DFT results

Within r²SCAN, Rb2AuI (Fm-3m) is found to have a ΔH_f of -0.98 eV/atom.
ordered Rb0.6Na0.4LuO2 (C2/m) was studied in r²SCAN, where its volume per atom equals 15.2 Å³ per atom.
Within HSE, Na3CuSeCl2 (P6_3/mmc) is found to have a computed E_g^dir of 1.76 eV.
Experimentally, PbV2O6 (Pnma) has a density of 5.88 g/cm³. Within r²SCAN, lead(II) metavanadate (Cc) (NM calculation) is found to have a crystallographic density D_x of 5.42 g/cm³ and a cohesive energy of 5.50 eV/atom.